Crystal & System & Method & Remark & Isotropic In-115 hyperfine coupling of the atom with the most spin (charge state 0) [MHz] \\
\hline
an In vacancy near the interface of Al2O3 on In-terminated InP(001) & 9.4 Å into the InP from interface 2, the lower cation-terminated (001) face of InP against Al2O3, at a site bonded to 4 P & HSE & one site in one model; the defect moves or rebonds away from this site; this method missed its lab check & 2828.1 \\